DFT results

| Compound | Method | Result |
|---|---|---|
| Nb5Si3 on Si(001), with segregated Mo | r²SCAN | interfacial energy 1.34 J/m² |
| hexagonal SrPd₅(0001) on top of orthorhombic AuSn₄(010) | r2SCAN+rVV10 | work of interfacial separation 2.97 J/m²; minimum atom–atom distance between film and substrate 2.65 Å; work function difference (film minus the substrate) 0.71 eV |